{"compound": "monoclinic VMn2PO7", "space_group": "No. 8", "method": "PET-OMat-S (machine-learned potential)", "enthalpy of mixing ΔH_mix from the C2/m end members Mn2V2O7 and Mn2P2O7 [meV/atom]": -9.196}